First-principles data

| Formula | Space group | Case | Theory | Remark | Arrhenius activation energy of the c-axis mass-transport diffusion coefficient of complete formula units (not a tracer coefficient) at 300 °C [eV] | log10 of the mass-transport (not tracer) diffusion coefficient of whole formula units in cm²/s at 100 °C along the c axis | log10 of the mass-transport (not tracer) diffusion coefficient of whole formula units in cm²/s at 300 °C along the c axis | log10 of the mass-transport (not tracer) diffusion coefficient of whole formula units in cm²/s at 400 °C along the c axis |
|---|---|---|---|---|---|---|---|---|
| HfAl₃ | I4/mmm | stoichiometric, D0_22 structure | PBEsol + transition-state theory with r²SCAN vibrations | the same calculation in r2SCAN missed its lab check on diffusion in compounds; a lower path may exist | 4.65 | -62.7 | -40.8 | -34.7 |